Computed values

Q: What does HSE06 ΔSCF on r2SCAN+rVV10 geometries give for a surface O atom (bonded to Ti; accepting 2 H bonds from O; 0.2 Å below the adsorbate-free surface's top heavy atom) beside reacted 1,3-dimethylimidazol-2-ylidene (turned into C5H9N2 (with H from the slab, with no bond to the surface)) on hydroxylated anatase TiO2(001), with 4.7 terminal OH per nm² (coverage 0.78 per nm²) (remark: the real surface's full reconstruction is left out; other products may be lower)?
A: The core-level O 1s binding energy (from the vacuum level of the adsorbate-free surface, calibrated to one measured line) is 535.08 eV and the core-level O 1s binding-energy shift (relative to the substrate's own line) is -0.67 eV.

Task: estimate the r2SCAN ΔSCF on r2SCAN+rVV10 geometries result for a surface O atom (bonded to 2 H and Hf; donating an H bond to Cl; 0.4 Å above the adsorbate-free surface's top heavy atom) beside intact adsorbed NbCl5 on surface-hydroxylated m-HfO2(-111) (2.3 OH_t and 2.3 OH_br per nm²) (surface concentration Γ = 0.76 nm⁻²) (remark: its lab check passed, but had no case like this; a bond of the surface opens).
Answer: core-level O 1s binding energy (from the vacuum level of the adsorbate-free surface, calibrated to one measured line) 538.86 eV, core-level O 1s binding-energy shift (relative to the substrate's own line) 3.66 eV, initial-state part of the O 1s shift (relative to the substrate's own line) 1.66 eV and final-state (screening) part of the O 1s shift (relative to the substrate's own line) 2.00 eV

Task: estimate the HSE06 ΔSCF on r2SCAN+rVV10 geometries result for an O atom (in a molecule with no bond to the surface; bonded to C; one of 3 alike) of intact adsorbed tricarbonyl(2,3-dimethylbutadiene)ruthenium on am-Al2O3 with a surface OH concentration of 7.2 per nm² (surface concentration Γ = 0.90 nm⁻²) (remark: its lab check passed, but had no case like this; one small patch, and a learned potential made the glass; the surface is metastable, as it has a lower form).
Answer: core-level O 1s binding energy (from the vacuum level of the adsorbate-free surface, calibrated to one measured line) 539.11 eV and core-level O 1s binding-energy shift (relative to the substrate's own line) 3.12 eV

Task: estimate the HSE06 ΔSCF on r2SCAN+rVV10 geometries result for an O atom (in C8H24N4O3Ta; bonded to C, O and Ta) of the adsorbed product of the step O-Ta(NMe2)4* + O3 → O-Ta(NMe2)3(NMeCH2-OOOH)* (earlier: Ta(NMe2)5 binds at O-H and loses NMe2 as HNMe2) on α-cristobalite SiO2(101) with 4.9 single silanols per nm² (coverage 0.61 per nm²) (remark: its lab check passed, but had no case like this; the product may have lower forms; less sure, as electrons probably drifted into a level that the hole pulls down).
Answer: core-level O 1s binding energy (from the vacuum level of the adsorbate-free surface, calibrated to one measured line) 539.04 eV and core-level O 1s binding-energy shift (relative to the substrate's own line) 1.08 eV